formula & case & functional & remark & result \\
\hline
F⁻-induced Si–O bond scission in the SiO$_{2}$ model cluster SiF$_{3}$-OSiF$_{3}$ in water & 3 further explicit waters, etchant at 1 mol/L, associative path & ωB97M-V/SMD//B3LYP-D4 & this method missed its lab check; the change with temperature is unreliable & Gibbs free energy barrier at 80 °C (largest rise from the reactants or any preceding minimum) 42.1 kJ/mol; log10 of the reaction rate per bond in 1/s from the Eyring equation at 80 °C with 1 M etchant 6.6 \\
aqueous PO(OH)$_{2}$-OPO(OH)$_{2}$ + HF$_{2}$⁻ reaction (P–O cleavage, cluster model of phosphosilicate glass) & 3 further explicit waters, etchant at 1 mol/L, associative path & ωB97M-V/SMD//B3LYP-D4 & this method missed its lab check; the change with temperature is unreliable & Gibbs free energy barrier at 80 °C (largest rise from the reactants or any preceding minimum) 84.2 kJ/mol; log10 of the reaction rate per bond in 1/s from the Eyring equation at 80 °C with 1 M etchant 0.4 \\
the aqueous cleavage of the Si-H bond of SiH(SiH3)2-H (a cluster model of silicon) by water (helped by HF) & 3 further explicit waters, etchant at 1 mol/L, associative path & ωB97M-V/SMD//B3LYP-D4 & this method missed its lab check; the change with temperature is unreliable & Gibbs free energy barrier at 80 °C (largest rise from the reactants or any preceding minimum) 144.3 kJ/mol; log10 of the reaction rate per bond in 1/s from the Eyring equation at 80 °C with 1 M etchant -8.5 \\
the aqueous cleavage of the Si-N bond of Si(CH3)(OH)2-NHSiH3 (a cluster model of SiCN) by water & 3 further explicit waters, in pure water, associative path & ωB97M-V/SMD//B3LYP-D4 & this method missed its lab check; the change with temperature is unreliable; ωB97M-V's Si-N barriers are far below those from measured etch rates & Gibbs free energy barrier at 80 °C (largest rise from the reactants or any preceding minimum) 110.1 kJ/mol; log₁₀(k$_{TST}$/s⁻¹) per bond (pure H₂O, 80 °C) -3.4; Gibbs free energy barrier at 160 °C (largest rise from the reactants or any preceding minimum) 125.9 kJ/mol; log₁₀(k$_{TST}$/s⁻¹) per bond (pure H₂O, 160 °C) -2.2 \\